DFT results

F2OPb2 (P4_2/nmc, tetragonal), (100) slab, film 12.3 angstroms in thickness / r²SCAN / electron affinity (EA) 2.91 eV
zinc-blende beryllium monoxide, (110) slab, film 8.1 angstroms in thickness / LAK / electron affinity (EA) 1.21 eV [experimental value: BeO (P63mc): electron affinity = 1.5 eV]
HOSY (P2_1/m, monoclinic), (010) slab, film 3.9 angstroms in thickness / DFT-LDA / electron affinity (EA) 2.38 eV
Ag2HgGeSe3Te (Cm), (010) surface, 4.2 Å film / r²SCAN / electron affinity (EA) 3.95 eV
Li2O (P42/mnm), (110) surface, 9.1 Å film / EV93 / electron affinity (EA) 1.20 eV
Ba3N3Ru (P6_3/m, hexagonal), (0001) slab, film 10.9 angstroms in thickness / DFT-LDA / electron affinity (EA) 1.53 eV
ordered In0.25Ga0.75Te0.5Se0.5 (Cm, monoclinic), atomically thin sheet, 1 layer thick / HSE06+D3 (remark: doubtful) / electron affinity (EA) 4.19 eV
Ca4O5Zn (I4, tetragonal), (110) slab, film 10.4 angstroms in thickness / HISS / electron affinity (EA) 0.87 eV
wurtzite manganese monotelluride, (11-20) slab, film 4.4 angstroms in thickness / GGA-PBEsol (remark: not the ground state) / electron affinity (EA) 4.36 eV
KHg2AlS4 (I222), (001) surface, 12.7 Å film / DFT-LDA / electron affinity (EA) 4.42 eV
MgCd4SeTe4 (Cm), (010) surface, 9.1 Å film / DFT-LDA / electron affinity (EA) 4.20 eV
ordered Mg0.75Zn0.25O (P4/nmm, tetragonal), (100) slab, film 7.5 angstroms in thickness / vdW-DF3-opt2 / electron affinity (EA) 3.66 eV
magnesium dicarbide (P4_2/mnm, tetragonal), (100) slab, film 3.9 angstroms in thickness / r²SCAN / electron affinity (EA) 3.19 eV
BiO3Sr (R-3, rhombohedral), (11-20) slab, film 12.2 angstroms in thickness / rVV10 / electron affinity (EA) 3.94 eV
KO2Y (P6_3/mmc, hexagonal), (11-20) slab, film 3.4 angstroms in thickness / HSE / electron affinity (EA) 1.12 eV
F6FeY (Fm-3m, cubic), (110) slab, film 8.7 angstroms in thickness / HISS / electron affinity (EA) 6.60 eV